First-principles data

LAK on r2SCAN geometries run on amorphous InGaZnO4 (a-InGaZnO4), O atom (bonded to 2 In and 1 Ga; 3.93 Å from the defect) at interstitial H (charge +1; as a hydroxyl; nearest metals Zn at 2.3 Å, Zn at 2.3 Å, Zn at 2.5 Å, In at 2.6 Å and Ga at 2.9 Å) (remark: such values missed their lab check; a learned potential made the glass) finished: ¹⁷O C_Q = 3.33 MHz